Calculated properties

formula & space group & functional & magnetization M [μB/atom] \\
\hline
K$_4$Tl$_3$Pd$_6$Se$_{12}$I & No. 146 & hybrid DFT (HSE06) & 0.00 \\
Sc6IrO12 & R-3 & DFT (r2SCAN) & 0.00 \\